## monoclinic Sn2GeSeS2 (No. 8)
HSE06 results
remark: doubtful: it includes the strain energy of another functional's geometry
energy relative to the composition-weighted average of Sn2GeSe3 and Sn2GeS3 in their P3m1 forms: 0.627 meV/atom